Simulation summary

With hybrid DFT (HSE06), we obtain for a neutral vacancy on the barium sublattice in Ba2As (space group Fm-3m, #225) (24-atom cell, As-rich growth conditions) (remark: doubtful: it includes the strain energy of another functional's geometry) a ΔEf of -0.89 eV.

Calculations on a neutral vacancy on the gallium sublattice (site 2 of 2) in Ga3In2Sb5 (space group I-4m2, #119) (30 atoms per supercell, pure elements as reference) with PET-MAD-S 1.6+D3(BJ) (machine-learned potential) yield a ΔEf of 2.62 eV.

Calculations on a neutral vacancy on the strontium sublattice in Sn4Ni3PdSr2 (space group P-4m2, #115) (30 atoms per supercell, pure elements as reference) with PET-OMat-S (machine-learned potential) yield a ΔEf of 3.02 eV.

With PET-OMat-S (machine-learned potential), we obtain for a neutral vacancy on the palladium sublattice (site 3 of 5) in AgPd14Mn (space group P4/mmm, #123) (32 atoms per supercell, pure elements as reference) a ΔEf of 1.23 eV.